Computed values

When orthorhombic ScHf$_3$Ir$_4$ (Pmmm) is calculated with r²SCAN, the scandium electric field gradient (V$_{zz}$) is 0.45 ×10²¹ V/m², the (V$_{xx}$ − V$_{yy}$)/V$_{zz}$ at the Sc site is 0.52, the Sc quadrupolar coupling magnitude is 2.42 MHz and the highest Sc NQR frequency is 0.504 MHz. When monoclinic Cu$_4$AuAl (C2/m) is calculated with r²SCAN, the mean atomic volume is 12.9 Å³/atom. We ran r²SCAN on tetragonal CaTiIr$_2$Ga (I$\bar{4}$m2) and found that its second-order elastic constant C$_{11}$ is 162 GPa, its second-order elastic constant C$_{12}$ is 107 GPa, its second-order elastic constant C$_{13}$ is 123 GPa, its second-order elastic constant C$_{33}$ is 225 GPa, its second-order elastic constant C$_{44}$ is 31.3 GPa and its second-order elastic constant C$_{66}$ is 56.7 GPa. We ran r²SCAN on tetragonal Fe$_2$Rh$_4$InAl (P4/mmm) and found that its partial DOS of Fe 3d states at E$_F$ per eV and Fe atom is 0.59, its partial DOS of Rh 4d states at E$_F$ per eV and Rh atom is 0.37, its partial DOS of In 5s states at E$_F$ per eV and In atom is 0.020, its partial DOS of In 5p states at E$_F$ per eV and In atom is 0.18 and its partial DOS of Al 3p states at E$_F$ per eV and Al atom is 0.19. When Gd4Po3S4 (C2/m) is calculated with HSE, the calculated minimum direct band gap is 1.65 eV and the calculated band gap including spin-orbit coupling is 1.38 eV. We ran r²SCAN on orthorhombic Zn$_4$GaAl (Pmmm) and found that its unscreened intraband plasma energy is 10.73 eV, its lowest of the three principal unscreened plasma energies is 10.29 eV, its energy of the lowest-lying plasmon is 13.43 eV, its localised surface plasmon Q factor (−ε$_1$/ε$_2$) for 633 nm light is 1.5, its solar absorptance α$_s$ (opaque) is 11 % and its visible light transmission (VLT) through a 10 nm film is 13 %. We ran r²SCAN on the 119Sn Mössbauer spectrum of Bi2FeSnO6 (P21/c) and found that its Sn isomer shift δ (vs. CaSnO$_3$ or SnO$_2$) is 0.25 mm/s, its nuclear quadrupole splitting of Sn is -0.28 mm/s, its tin electric field gradient (V$_{zz}$) is 3.24 ×10²¹ V/m² and its (V$_{xx}$ − V$_{yy}$)/V$_{zz}$ at the Sn site is 0.49. We ran r2SCAN+U on mawbyite (PbFe$_2$(AsO$_4$)$_2$(OH)$_2$) and found that its H quadrupolar coupling magnitude is 0.244 MHz, its highest H NQR frequency is 0.186 MHz, its arsenic electric field gradient (V$_{zz}$) is -7.31 ×10²¹ V/m², its (V$_{xx}$ − V$_{yy}$)/V$_{zz}$ at the As site is 0.80, its As quadrupolar coupling magnitude is 55.0 MHz and its highest As NQR frequency is 30.3 MHz. When monoclinic Ag$_5$Au$_2$Zn$_5$ (C2/m) is calculated with r²SCAN, the position of the reflectivity dip is 480 nm and the R at the reflectance dip is 59 %. We ran r²SCAN on Mg3In4Sn (C2/m) and found that its 5s orbital population per In atom (occupied states) is 1.4, its barycentre of the filled part of the In 5s band referenced to the Fermi energy is -5.02 eV, its 5p orbital population per In atom (occupied states) is 2.3, its barycentre of the filled part of the In 5p band referenced to the Fermi energy is -3.37 eV, its 5s orbital population per Sn atom (occupied states) is 1.7 and its barycentre of the filled part of the Sn 5s band referenced to the Fermi energy is -7.11 eV. We ran r2SCAN+rVV10 on triclinic C$_8$H$_{12}$O$_4$ (P$\bar{1}$) and found that its hole mass 5° off [101] is 1.9 m₀, its hole mass 17° off [11$\bar{1}$] is 2.2 m₀ and its hole mass 12° off [1$\bar{1}$$\bar{1}$] is 16 m₀. We ran r²SCAN on LiInSi$_2$O$_6$ clinopyroxene and found that its energy above the convex hull is 0.0 meV/atom, its cohesion energy is 5.69 eV/atom and its ρ is 4.03 g/cm3.